Calculated properties

* rhodium zinc boride Rh2ZnB (space group Cmcm, no. 63), (041) facet: DFT (r2SCAN) work function 4.42 eV
* Sr3Au8Sn3 (space group Pnnm), (231) surface: DFT (r2SCAN) work function 3.79 eV
* platinum palladium silicide Pt2PdSi (space group Cmcm, no. 63), (130) facet: DFT (r2SCAN) work function 5.21 eV
* Sc2SiTe (100) (space group I41/amd, no. 141): r2SCAN+rVV10 work function 4.25 eV
* yttrium aluminum sulfide Y2AlS (space group Cmcm, no. 63), (111) facet: DFT (r2SCAN) work function 3.32 eV
* VNi5Cu2 intermetallic (space group I4/mmm, no. 139), (112) facet, spin-unpolarized: RPBE work function 4.51 eV
* V5Ge3B (21-30) (space group P63/mcm, no. 193): DFT (r2SCAN) work function 4.68 eV
* Hf4Al3 intermetallic (space group P6/mmm, no. 191), (10-12) facet: DFT (r2SCAN) work function 4.01 eV
* niobium zinc antimonide Nb5ZnSb2 (space group I4/mcm, no. 140), (100) facet: DFT (r2SCAN) work function 4.21 eV
* Ta4MoAs4 (space group I4/m), (120) surface: DFT (PBEsol) work function 3.94 eV
* Ti4Al intermetallic (space group Imma, no. 74), (121) facet: DFT (PBEsol) work function 4.11 eV
* bismuth scandium telluride BiSc3Te2 (space group R-3m, no. 166), (01-15) facet: r2SCAN+rVV10 work function 2.98 eV
* vanadium boride V5B6 (space group Cmmm, no. 65), (101) facet: r2SCAN+rVV10 work function 4.73 eV
* Ge5Te6 (space group C2/m), (110) surface: DFT (r2SCAN) work function 4.86 eV
* OsAl intermetallic (space group Pm-3m, no. 221), (211) facet: DFT (r2SCAN) work function 4.98 eV
* molybdenum nitride Mo4N3 (space group C2/m, no. 12), (100) facet: DFT (r2SCAN) work function 5.26 eV